{"compound": "CeOF", "space_group": "P63/mmc", "method": "SevenNet-l3i5 (machine-learned potential)", "formation energy per atom [eV/atom]": -3.28}
{"compound": "C16H15", "space_group": "P-1, triclinic", "system": "at 0.5 GPa", "method": "rVV10", "average volume per atom [Å^3/atom]": 8.3}
{"compound": "TaMo3Se6Te2", "space_group": "Cm", "method": "r2SCAN+D3(BJ)", "formation energy per atom [eV/atom]": -0.65}
{"compound": "Zn2PtO4", "space_group": "Cmmm, orthorhombic", "method": "PBEsol", "remark": "without LO-TO splitting", "highest optical phonon frequency at Γ [1/cm]": 583}
{"compound": "C2H6Br5SeTa", "space_group": "Cmc21, orthorhombic", "system": "ε_biax = -0.8% in the (100) plane", "method": "HSE06+D3(BJ)", "calculated Eg^dir [eV]": 2.882, "hole eff. mass (directional harmonic avg.) [m_e]": 1.799, "energy relative to the unstrained structure [meV per atom]": 0.213, "average in-plane stress (tensile positive) [GPa]": -0.211}
{"compound": "Sc4InGaN2", "space_group": "P-6m2, hexagonal", "method": "r²SCAN", "bulk modulus B [GPa]": 113}
{"compound": "Mg5TeSe4", "space_group": "Immm, orthorhombic", "system": "ε_biax = +2% in the (100) plane", "method": "r²SCAN", "average volume per atom [Å^3/atom]": 22.2}
{"compound": "Ba2UMgS6", "space_group": "Fm-3m, cubic", "method": "HSE06", "remark": "doubtful: it includes the strain energy of another functional's geometry", "formation energy per atom [eV/atom]": -1.82}